[r²SCAN ΔSCF on r²SCAN+rVV10 geometries] β-Si₃N₄(0001) slab terminated by 6.0 NH₂ and 6.0 NH per square nanometer of surface, Si atom (in Cl4Si2; bonded to Cl and Si, and to N of the surface) of the adsorbed product of the step N-Si(SiCl3)Cl2* + H → N-Si(SiCl3)Cl* + HCl (earlier: Si2Cl6 binds at N-H and loses Cl as HCl; SiCl3 = trichlorosilyl), coverage 0.67 per nm² (remark: its lab check passed, but had no case like this; the product may have lower forms; less sure, as electrons probably drifted into a level that the hole pulls down): BE(Si 2p3/2) relative to E_vac of the surface prior to adsorption (single-line experimental calibration) = 105.44 eV, XPS chemical shift of Si 2p3/2 from the substrate component = 0.77 eV, final-state component of the Si 2p3/2 CLS (referenced to the substrate line) = -0.38 eV